crystal; symmetry; method; La-5d N(EF) per eV per La atom; La-4f N(EF) per eV per La atom; Y-4d N(EF) per eV per Y atom; Ag-4d N(EF) per eV per Ag atom
La4YAg5; P4/mmm, tetragonal; DFT-r2SCAN; 1.09; 0.11; 0.80; 0.063